DFT results

amorphous Ga2O3, O atom (bonded to 3 Ga; 2.41 Å from the defect) at interstitial H (charge -1; as a hydroxyl; nearest metals Ga at 2.4 Å, Ga at 2.4 Å, Ga at 2.8 Å, Ga at 3.0 Å and Ga at 3.3 Å) by LAK on r2SCAN geometries (remark: such values missed their lab check; a learned potential made the glass; metals trap two of the electrons, and in HSE06 such forms are almost never as stable as charge +1; includes a lasting rearrangement of the glass) -> NQCC C_Q for ¹⁷O 5.81 MHz